Task: estimate the r²SCAN+rVV10 with HSE06 band edges result for tetragonal CuGaSe<sub>2</sub> (101)/tetragonal TeO<sub>2</sub> (110).
Answer: VBM of CuGaSe<sub>2</sub> relative to TeO<sub>2</sub> 1.73 eV and CBM of CuGaSe<sub>2</sub> relative to TeO<sub>2</sub> -1.03 eV

Q: What does r²SCAN+rVV10 with HSE06 band edges give for orthorhombic BaPdS<sub>2</sub> (010)/cubic GaAs (110)?
A: The VBM of BaPdS<sub>2</sub> relative to GaAs is -0.883 eV and the CBM of BaPdS<sub>2</sub> relative to GaAs is -0.986 eV.

Task: estimate the r²SCAN+rVV10 result for a cubic TiN (100)/cubic LaZn (100) stack.
Answer: ideal work of separation 1.64 J/m^2, minimum distance across the interface d<sub>min</sub> 1.98 Å and work function difference (TiN minus LaZn) -1.33 eV

Task: estimate the r²SCAN with HSE06 band edges result for Ge (001) contacted by Pb.
Answer: electron Schottky barrier 0.674 eV and hole Schottky barrier -0.0209 eV
As measured, Pb on Ge has a Schottky barrier for electrons of 0.38 eV (300 K, n-type).

Q: What does HSE06 with spin–orbit coupling give for the junction between AlAsP (93.75% P) and Al<sub>0.75</sub>Ga<sub>0.25</sub>As<sub>0.0625</sub>P<sub>0.9375</sub> on GaAs(110)?
A: The CBM of Al<sub>0.75</sub>Ga<sub>0.25</sub>As<sub>0.0625</sub>P<sub>0.9375</sub> relative to AlAs<sub>0.0625</sub>P<sub>0.9375</sub> is 0.128 eV, the VBM of AlAs<sub>0.0625</sub>P<sub>0.9375</sub> relative to Al<sub>0.75</sub>Ga<sub>0.25</sub>As<sub>0.0625</sub>P<sub>0.9375</sub> is -0.143 eV, the calculated band gap of AlAs<sub>0.0625</sub>P<sub>0.9375</sub> is 2.02 eV and the calculated band gap of Al<sub>0.75</sub>Ga<sub>0.25</sub>As<sub>0.0625</sub>P<sub>0.9375</sub> is 2.00 eV.

Q: What does r²SCAN+rVV10 give for a hexagonal BeO (11-20)/cubic BP (100) stack, coincidence cell 2?
A: The minimum distance across the interface d<sub>min</sub> is 1.45 Å and the interface dipole is -1.27 eV.

Task: estimate the r²SCAN+rVV10 result for a perovskite YScO<sub>3</sub> (110)/antifluorite Li<sub>2</sub>O (111) stack.
Answer: ideal work of separation 0.885 J/m^2, minimum distance across the interface d<sub>min</sub> 1.76 Å and interface dipole 0.232 eV

Q: What does r²SCAN+rVV10 give for a hexagonal LaZn<sub>5</sub> (10-10)/orthorhombic ScSi (010) stack?
A: The ideal work of separation is 2.40 J/m^2, the minimum distance across the interface d<sub>min</sub> is 2.46 Å and the work function difference (LaZn<sub>5</sub> minus ScSi) is 1.47 eV.

Q: What does r²SCAN+rVV10 give for a tetragonal Ba<sub>2</sub>OTe (001)/trigonal SiO<sub>2</sub> (01-11) stack?
A: The minimum distance across the interface d<sub>min</sub> is 2.49 Å.

Task: estimate the r²SCAN with hybrid band edges result for a GaN channel with an a-Hf<sub>0.8</sub>Ba<sub>0.2</sub>O<sub>1.1</sub>N<sub>0.47</sub> dielectric (remark: a learned potential made the glass; this method failed a lab check: barrier for electrons).
Answer: CBM of Hf<sub>0.8</sub>Ba<sub>0.2</sub>O<sub>1.1</sub>N<sub>0.47</sub> relative to GaN 1.52 eV

Task: estimate the r²SCAN+rVV10 result for I41/amd Sn(101) on P213 PdGa(111).
Answer: ideal work of separation 2.20 J/m^2 and minimum distance across the interface d<sub>min</sub> 2.62 Å

Task: estimate the r²SCAN+rVV10 result for a CsCl-type HoHg (110)/cubic YNiBi (110) stack.
Answer: minimum distance across the interface d<sub>min</sub> 2.73 Å and interface dipole 0.255 eV

Task: estimate the r²SCAN+rVV10 with HSE06 band edges result for orthorhombic AgCuS (010)/cubic BaSnO<sub>3</sub> (100).
Answer: VBM of AgCuS relative to BaSnO<sub>3</sub> 1.64 eV and CBM of AgCuS relative to BaSnO<sub>3</sub> 0.180 eV

Q: What does r²SCAN+rVV10 give for a cubic NbN (100)/cubic ScPdSb (100) stack (remark: this method failed a lab check: work of separation)?
A: The ideal work of separation is 1.50 J/m^2.

Task: estimate the r²SCAN+rVV10 result for a trigonal MgCl<sub>2</sub> (0001)/hexagonal LiO (0001) stack.
Answer: ideal work of separation 0.266 J/m^2, minimum distance across the interface d<sub>min</sub> 2.45 Å and interface dipole -0.0835 eV

Q: What does r²SCAN+rVV10 give for Fm-3m TiC(100) on Pnma GdGaO3(001) (remark: this method failed a lab check: work of separation)?
A: The ideal work of separation is 1.64 J/m^2.